Calculated properties

Rb4ZnCdPbSn in Cm, #8 was studied in DFT-HSE06 (remark: doubtful: it includes the strain energy of another functional's geometry), where its energy of mixing from Rb4Zn2PbSn and Rb4Cd2PbSn in the Amm2 structure equals 1.535 meV/atom.